First-principles data

amorphous In-Ga oxide (In:Ga = 2:1), O atom (bonded to 3 In and 1 Ga; 3.33 Å from the defect) at an O vacancy (charge +2; the missing O was bonded to 1 In and 2 Ga; nearest metals Ga at 2.1 Å, In at 2.4 Å, Ga at 2.6 Å, In at 3.3 Å and In at 3.3 Å) by LAK on r²SCAN geometries (remark: such values missed their lab check; a learned potential made the glass) => ¹⁷O QCC (C_Q) 1.32 MHz
amorphous InGaO_x (In/Ga = 1/1), Ga atom (bonded to 4 O; 2.94 Å from the defect) at interstitial H (charge -1; as a hydroxyl; nearest metals Ga at 2.4 Å, In at 2.6 Å, In at 2.7 Å, Ga at 2.8 Å and Ga at 2.9 Å) by r2SCAN (remark: not checked against measurements; a learned potential made the glass; the structure isn't a minimum in HSE06; metals trap two of the electrons, and in HSE06 such forms are almost never as stable as charge +1; includes a lasting rearrangement of the glass; without the cell's charged background, about 0.2 eV higher per unit of positive charge; with the core hole its sign may differ) => ΔE_B(Ga 1s, initial state) with respect to the pristine-film Ga average 0.13 eV, initial-state chemical shift of the Ga 1s XPS binding energy from the same atom's defect-free value -0.20 eV
splitting of chemisorbed CH3C(C)CH2 into adsorbed CH2C(C)CH2 and a hydrogen adatom on Al-terminated Al3Ta(110) by optB88-vdW//rev-vdW-DF2 (remark: not checked against measurements) => reaction energy with each species adsorbed separately 0.45 eV
pristine ruthenium (0001) substrate, Mo atom (in Cl2MoO; bonded to O and 2 Cl, and to 2 Ru of the surface) of the adsorbed product of the step MoO2Cl2 → MoOCl2* + O*, adsorbed at an areal density of 0.99/nm² by PBEsol ΔSCF on r²SCAN+rVV10 geometries (remark: not checked against measurements; the product may have lower forms; less sure for a transition metal in a compound) => Mo 3d5/2 core-electron binding energy shift (ΔCEBE) from Mo attached to 2 O and 2 Cl in an isolated MoO2Cl2 molecule after adding the work function of the surface without adsorbate -5.09 eV
beta-trisilicon tetranitride in P6_3/m, #176, Au_Si defect, charge -2, spin 1/2, about C1 symmetry, nucleus: N with 2 Si at 1.65 Å and 1 Au at 2.04 Å, 2.04 Å from the atom with the most spin by r²SCAN on HSE06 geometries => ¹⁴N nuclear quadrupole coupling constant -2.08 MHz, atomic spin population (Voronoi partitioning) 0.088 electrons
zincblende Si0.5Ge0.5 in F-43m, #216, V_Si-F_i associate, atomically ordered alloy, net magnetization 1 μB/cell (q = 0), 2 μB/cell (q = -1) by HISS (remark: the same atoms are lower as another defect; the spin is unsure; such barriers missed their lab check, and real ones can be far lower) => Marcus hole-capture barrier, q = -1 0.57 eV
tetragonal (P42/nmc) Hf0.5Zr0.5O2 with Ge on 6.25% of the cation sites, clamped to the polar phase's (111) plane at +2% biaxial strain, in its own lowest orientation, one quasi-random Hf15Zr15Ge2O64 cell by PBEsol (remark: the same calculation in r2SCAN+rVV10 missed its lab check; the tetragonal cell is distorted, and is tetragonal only on average) => mean static relative permittivity at constant strain 32.6, static κ normal to the film at fixed strain, fourfold axis about 55° off the film normal 28.9, lowest principal static dielectric constant at constant strain 20.8, intermediate principal static dielectric constant at constant strain 33.1, largest principal static dielectric constant at fixed strain 44.0
bixbyite In2O3 in Ia-3, N on O's site next to interstitial H, charge +1, spin 1/2, about C1 symmetry, nucleus: In with 5 O at 2.14 to 2.32 Å and 1 N at 2.15 Å, 2.15 Å from the atom with the most spin by DD-PBE0 on HSE06 geometries (remark: this charge is never the stable one; the sign means little, as η is near 1) => ¹¹⁵In nuclear quadrupole coupling constant -220 MHz